a-Ga-Zn-O (cation ratio Ga:Zn = 2:1), Ga atom (bonded to 4 O; 3.99 Å from the defect) at interstitial H (charge -1; as H on metal; nearest metals Ga at 1.6 Å, Zn at 1.8 Å, Ga at 3.0 Å, Ga at 3.1 Å and Ga at 3.2 Å) / DFT-r2SCAN (remark: such values missed their lab check; a learned potential made the glass; usually not the lowest form at this charge; includes a lasting rearrangement of the glass) / nuclear quadrupole coupling constant C_Q of ⁷¹Ga: -19.0 MHz / EFG asymmetry parameter η: 0.27
a-Ga-Zn-O (cation ratio Ga:Zn = 5:1), Ga atom (bonded to 5 O at 1.85 to 2.07 Å) (the higher in coupling of 2 such), defect-free, melt-quenched sample 6 / DFT-r2SCAN (remark: such values missed their lab check; a learned potential made the glass; the sign means little, as η is near 1) / nuclear quadrupole coupling constant C_Q of ⁷¹Ga: 7.6 MHz / EFG asymmetry parameter η: 0.90
amorphous 1:4:1 indium-gallium-zinc oxide, Ga atom (bonded to 4 O; 3.97 Å from the defect) at an O vacancy (charge +2; the missing O was bonded to 2 Ga and 1 Zn; nearest metals Zn at 2.0 Å, Ga at 2.4 Å, Ga at 3.0 Å, Zn at 3.5 Å and In at 3.6 Å) / DFT-r2SCAN (remark: such values missed their lab check; a learned potential made the glass) / nuclear quadrupole coupling constant C_Q of ⁷¹Ga: 23.8 MHz / EFG asymmetry parameter η: 0.24
a-In-Ga-O (cation ratio In:Ga = 1:2), Ga atom (bonded to 4 O at 1.81 to 1.92 Å) (the lower in coupling of 2 such), defect-free, melt-quenched sample 6 / DFT-r2SCAN (remark: such values missed their lab check; a learned potential made the glass) / nuclear quadrupole coupling constant C_Q of ⁷¹Ga: 19.5 MHz / EFG asymmetry parameter η: 0.35